Calculated properties

hybrid DFT (HSE06) predicts that substitutional Zn in cubic diamond (C) (charge 0, spin 1, about C2v symmetry, nucleus: C with 4 C at 1.53 to 1.55 Å, 4.53 Å from the atom with the most spin, mean of 4 alike) has an isotropic ¹³C hyperfine coupling constant of 5.46 MHz, a ¹³C anisotropic hyperfine parameter b (A∥ = a + 2b) of 1.15 MHz, a spin-up minus spin-down electron count in the atom's Voronoi cell of 0.015 electrons, a PAW-sphere s spin population of the atom of 0.002 electrons and an integrated p spin density inside the atomic PAW sphere of 0.010 electrons.
DD-PBE0 on HSE06 geometries predicts that C replacing O adjacent to N replacing O in baddeleyite (O₂Zr) (charge 0, spin 1/2, on the O site with 4 Zr at a mean 2.21 Å and the O site with 3 Zr at a mean 2.09 Å, about C1 symmetry, nucleus: C with 1 N at 1.41 Å and 4 Zr at 2.13 to 2.46 Å, part of the defect, 1.41 Å from the atom with the most spin) (remark: this charge is never the stable one) has an isotropic ¹³C hyperfine coupling constant of 3.95 MHz, a ¹³C anisotropic hyperfine parameter b (A∥ = a + 2b) of 30.1 MHz and a spin-up minus spin-down electron count in the atom's Voronoi cell of 0.353 electrons.